Calculated properties

Compound & Symmetry & Case & Functional & Remark & Highest zone-center phonon [cm⁻¹] \\
\hline
Cd2SrF6 & P-31m, trigonal & - & r2SCAN+D3(BJ) & without LO-TO splitting & 418 \\
Al3N2P & P3m1, trigonal & - & rev-vdW-DF2 & without LO-TO splitting & 697 \\
ZnBe2Se3 & Cc, monoclinic & (001)-plane biaxial strain: +2.4% & r2SCAN & without LO-TO splitting & 513 \\
Cs2SeN2 & R-3m & - & PET-MAD-S 1.6+D3(BJ) (machine-learned potential) & without LO-TO splitting & 2324 \\
Al2AuAgO4 & P-6m2, hexagonal & uniaxially strained by +3% along [0001] & PBEsol & without LO-TO splitting & 753 \\
ZnHgMg2Te4 & P3m1, trigonal & - & PET-OMat-S (machine-learned potential) & without LO-TO splitting & 268 \\
BiYAg2Te4 & P2/m, monoclinic & - & PET-OMat-S (machine-learned potential) & without LO-TO splitting & 146 \\
L12 TiIr3 & Pm-3m & - & vdW-DF3-opt1 & without LO-TO splitting & 208 \\
Pb2Sn2STe2Se & Pm, monoclinic & - & rVV10 & without LO-TO splitting & 237 \\
Mg2SrSe3 & Immm, orthorhombic & lattice parameters set to CaMg2Se3 values & r2SCAN & without LO-TO splitting & 264 \\
RhGeO4 & Cmmm & +2% uniaxial strain along [010] & PBEsol & without LO-TO splitting & 756 \\
Mg4CsP2As & P4/mmm, tetragonal & - & SG4 & without LO-TO splitting & 347 \\
Al3BN2P2 & P-4m2 & - & BEEF-vdW & without LO-TO splitting & 713 \\
Cd2SSe & I41/amd, tetragonal & (001)-plane biaxial strain: +1.5% & PBEsol & without LO-TO splitting & 250 \\
Au2AgTeSe3Cl & Cm, monoclinic & - & PBEsol & without LO-TO splitting & 218 \\
ScSi2 (scandium disilicide) & P21/m, monoclinic & lattice parameters set to TiSi2 values & PET-OMat-S (machine-learned potential) & without LO-TO splitting & 490 \\